DFT results

formula  symmetry  system  theory  result
Bi2Ti(101) slab  I4/mcm, no. 140  film 11.2 angstroms in thickness  r²SCAN  D(E) averaged from about 0.2 eV below to about 0.2 eV above E_F 0.627 states/eV per atom
HfAg4Zn5  P4/mmm  (110) surface, 6.5 Å film  r²SCAN  D(E) averaged from about 0.2 eV below to about 0.2 eV above E_F 0.432 states/eV per atom
LaMgPd4Sc2  R-3m, no. 166  -  r2SCAN+D3(BJ)-ATM  D(E) averaged from about 0.2 eV below to about 0.2 eV above E_F 0.651 states/eV per atom
HfTi2AlN  Cmcm  -  GGA-PBEsol  D(E) averaged from about 0.2 eV below to about 0.2 eV above E_F 0.510 states/eV per atom; G_H 110.9 GPa; Young's modulus E in the Hill approximation 268.0 GPa; Poisson's ratio ν_H in the Hill approximation 0.209; longitudinal wave velocity of the polycrystalline aggregate 6.460 km/s; polycrystalline shear wave velocity 3.919 km/s
Ga5PtSc3(10-10) slab  P-62m, no. 189  film 17.2 angstroms in thickness  GGA-PBEsol  D(E) averaged from about 0.2 eV below to about 0.2 eV above E_F 0.445 states/eV per atom
Co3Fe2Pt4  C2/m, no. 12  -  GGA-PBEsol  D(E) averaged from about 0.2 eV below to about 0.2 eV above E_F 0.923 states/eV per atom; spin polarization near E_F -49.88 %; largest local spin magnetic moment μ_spin 2.928 Bohr magnetons
CoFe(110) slab  Pm-3m, no. 221  film 9.9 angstroms in thickness  r²SCAN  D(E) averaged from about 0.2 eV below to about 0.2 eV above E_F 0.412 states/eV per atom; spin polarization near E_F -35.93 %; largest local spin magnetic moment μ_spin 3.126 Bohr magnetons; element-resolved orbital moment for the most magnetic element 0.055 Bohr magnetons
Co4CuGa5(110) slab  P4/mmm, no. 123  film 4.0 angstroms in thickness  r2SCAN+rVV10  D(E) averaged from about 0.2 eV below to about 0.2 eV above E_F 0.378 states/eV per atom; largest local spin magnetic moment μ_spin 1.720 Bohr magnetons
GaNiPt  C2/m, no. 12  -  HSE  D(E) averaged from about 0.2 eV below to about 0.2 eV above E_F 0.307 states/eV per atom
Fe2IrRh6  C2/m, no. 12  -  optB88-vdW  D(E) averaged from about 0.2 eV below to about 0.2 eV above E_F 1.226 states/eV per atom; spin polarization near E_F 21.21 %; largest local spin magnetic moment μ_spin 2.682 Bohr magnetons
MgZr2N3  Pnma  (001) surface, 9.5 Å film  HSE  D(E) averaged from about 0.2 eV below to about 0.2 eV above E_F 0.219 states/eV per atom
Sc2Te  C2/m  (100) surface, 22.5 Å film  r²SCAN  D(E) averaged from about 0.2 eV below to about 0.2 eV above E_F 0.892 states/eV per atom
Ga3Ge2RuY3(10-10) slab  P-62m, no. 189  film 6.0 angstroms in thickness  GGA-PBEsol  D(E) averaged from about 0.2 eV below to about 0.2 eV above E_F 0.674 states/eV per atom
C3Si2W  Imm2, no. 44  -  optB88-vdW  D(E) averaged from about 0.2 eV below to about 0.2 eV above E_F 0.426 states/eV per atom
MgSc2O  R3m  (11-20) surface, 6.4 Å film  HSE  D(E) averaged from about 0.2 eV below to about 0.2 eV above E_F 0.609 states/eV per atom
RhCo4Ga5  P4/mmm  (110) surface, 6.1 Å film  DFT-LDA  D(E) averaged from about 0.2 eV below to about 0.2 eV above E_F 0.852 states/eV per atom; largest local spin magnetic moment μ_spin 0.019 Bohr magnetons